Computed values

Within r2SCAN meta-GGA, a Ga atom (bonded to 4 O; to 5 O without the defect; 1.95 Å from the defect) at an O vacancy (charge +2; the missing O was bonded to 3 Ga and 1 Zn; nearest metals Ga at 1.9 Å, Ga at 2.3 Å, Zn at 2.5 Å, Ga at 2.8 Å and Ga at 3.0 Å) in amorphous Ga-Zn oxide (Ga:Zn = 5:1) (remark: not checked against measurements; a learned potential made the glass; includes a lasting rearrangement of the glass; without the cell's charged background, about 0.2 eV higher per unit of positive charge; with the core hole its sign may differ) is found to have an initial-state Ga 1s core-level shift (CLS) from the mean Ga binding energy in the defect-free film of 0.55 eV and a defect-induced initial-state shift in the Ga 1s binding energy of the same atom of 0.31 eV.
Within r2SCAN meta-GGA, a Ga atom (bonded to 4 O; to 5 O without the defect; 3.90 Å from the defect) at an O vacancy (charge +2; the missing O was bonded to 3 Ga; nearest metals Ga at 1.9 Å, Ga at 2.2 Å, Ga at 2.8 Å, Ga at 3.0 Å and Ga at 3.3 Å) in amorphous In-Ga-O with In:Ga = 1:5 (remark: not checked against measurements; a learned potential made the glass; includes a lasting rearrangement of the glass; without the cell's charged background, about 0.2 eV higher per unit of positive charge; with the core hole its sign may differ) is found to have an initial-state Ga 1s core-level shift (CLS) from the mean Ga binding energy in the defect-free film of 0.16 eV and a defect-induced initial-state shift in the Ga 1s binding energy of the same atom of 0.08 eV.